First-principles data

1. NbAl3 (space group I4/mmm), Cl migration by the interstitial mechanism, at the highest saddle for diffusion in three dimensions, Cl next to 3 Al and 2 Nb, host Al displaced off the lattice sites: DFT (r2SCAN) lower Cl vibrational frequency ħω normal to the jump path in a rigid host lattice 49 meV, vibrational quantum of Cl for the higher of two modes orthogonal to the reaction coordinate (rigid host) 54 meV